| Crystal | Symmetry | System | Method | Remark | Result |
|---|---|---|---|---|---|
| a-In-Ga-Zn-O (In:Ga:Zn = 2:1:3) containing an O_i defect | - | at a site where it rests at charge 0 as a peroxide ion, with O bonded to Zn at 2.01 Å, Zn at 2.01 Å, Zn at 2.05 Å, and O bonded to Zn at 1.92 Å, In at 2.20 Å | r²SCAN | a learned potential made the glass; not checked against measurements, and a related check on crystals missed; one site in one model | transition level above valence band (0/-2) 0.41 eV |
| free-standing 2H-MoS$_2$ ML with Ta at one Mo site and an H atom adsorbed beside it | - | - | r²SCAN+rVV10 | the carrier is lower when delocalised; the same atoms are lower as another defect; such values missed their lab check | transition level above valence band (+1/0) -0.65 eV; transition level below conduction band (+1/0) 2.42 eV; transition level relative to the vacuum level (+1/0) -6.81 eV |
| Mg_Si point defect in suspended monolayer MoSi$_2$N$_4$ | - | - | r²SCAN+rVV10 | an unsure charge correction; such values missed their lab check | transition level above valence band (-1/-2) 1.17 eV; transition level below conduction band (-1/-2) 0.74 eV; transition level relative to the vacuum level (-1/-2) -4.30 eV |
| monoclinic zirconium(IV) oxide | No. 14 | Ir$_{Zr}$ | HSE | spin-orbit coupling matters here, and is left out; less sure for a partly filled d or f shell; the host's gap may be too narrow | transition level above valence band (-1/-3) 4.22 eV; transition level below conduction band (-1/-3) 1.04 eV |
| wurtzite AlN | P63mc | W on Al's site | G0W0 from r²SCAN + r²SCAN relaxation energies | spin-orbit coupling matters here, and is left out; less sure for a partly filled d or f shell; the host's gap may be too narrow; not converged with the cell's size; not checked against measurements | transition level above valence band (0/-1) 5.07 eV |
| beta-Si3N4 | P63/m | Se on N's site, in its lowest form at each charge | DD-r²SCAN | a doubtful state; its two charges lie on unlike sites or axes; not checked against measurements | transition level above valence band (+1/-1) 4.47 eV; pressure coefficient of the transition level's height above the valence band (+1/-1) 5 meV/GPa; pressure coefficient of the transition level's depth below the conduction band (+1/-1) 9 meV/GPa |
| 3C-SiC | F-43m | Zr on C's site | G0W0 from r²SCAN + r²SCAN relaxation energies | less sure for a partly filled d or f shell; a charge may not be stable; an unsure finite-size correction; not converged with the cell's size; not checked against measurements | transition level above valence band (+4/+3) 0.16 eV |
| free-standing 2H-MoTe$_2$ ML with Ta at one Mo site and an H atom adsorbed beside it | - | - | HSE | the same atoms are lower as another defect; such values missed their lab check | transition level above valence band (+1/0) -0.12 eV; transition level below conduction band (+1/0) 1.69 eV; transition level relative to the vacuum level (+1/0) -5.34 eV |